DFT results

optPBE-vdW run on Au2AgTe4 (space group C2/c) finished: density of states within about 0.4 eV of the Fermi level = 0.419 states/eV per atom
DFT-PBEsol run on Hf3NiGe2 (space group Pnma), (100) surface, 10.6 Å film finished: work function = 4.30 eV
HISS run on trigonal In3Pd2 (space group P-3m1, trigonal), Ta dopant on a Pd site, 1 of 12 replaced finished: density of states within about 0.4 eV of the Fermi level = 0.265 states/eV per atom
PET-OMAD-S (machine-learned potential) run on YSc3C2S2 (space group P3m1) finished: shear modulus (Hill average) = 86.30 GPa, Young's modulus (Hill average) = 208.1 GPa, elastic constant C11 = 222.5 GPa, elastic constant C12 = 58.32 GPa, elastic constant C13 = 65.08 GPa, elastic constant C33 = 240.6 GPa
DFT (r2SCAN) run on orthorhombic SiTi(010) surface (space group Cmmm, orthorhombic), 10.3-Å-thick slab finished: mean distance to the nearest neighbour = 2.639 Å, distance between the film's outermost nuclei = 8.419 Å, shortest distance between two atoms = 2.638 Å
optB88-vdW run on orthorhombic CMo2(010) surface (space group Pnnm, orthorhombic), 13.0-Å-thick slab finished: calculated band gap = 0.00 eV; vs lab value: bulk CMo2 (phase not stated): band gap = 0 eV (a metal, no gap)
DFT-PBEsol run on NiCr2S4 (space group Fd-3m), neutral Ni interstitial, 28-atom cell (remark: doubtful) finished: largest shift of a host atom = 0.372 Å
hybrid DFT (HSE06) run on Zr3O (space group R-3c), Co substituting for Zr, 1 in 24 finished: density of states within about 0.4 eV of the Fermi level = 0.406 states/eV per atom, spin polarisation near the Fermi level = 4.70 %, net spin moment of the cell = 1.438 μB, largest spin moment on one atom = 1.944 μB
hybrid DFT (HSE06) run on tetragonal FeNb2PtSn2 (space group I-42d, tetragonal) finished: lattice constant a = 6.084 Å, lattice constant c = 12.05 Å, density = 10.04 g/cm³, mean distance to the nearest neighbour = 2.588 Å, mean distance from Pt to its 8 nearest neighbours = 2.679 Å
optB88-vdW run on MoRu2Ni, (100) film, about 8 Å thick ({11-20} on the underlying hexagonal axes) finished: density of states within about 0.2 eV of the Fermi level = 1.223 states/eV per atom
DFT (r2SCAN) run on AlB2-type TiB2 (space group P6/mmm), P substituting for B, 1 in 16 finished: density of states within about 0.4 eV of the Fermi level = 0.225 states/eV per atom
AM05 run on AlBN2 (space group C222), Si substituting for B, under +3% of biaxial strain in the (110) plane ({100} on the underlying cubic axes), 25% Si finished: calculated widest gap near the Fermi level = 2.572 eV, calculated gap between filled and empty levels = 0.000 eV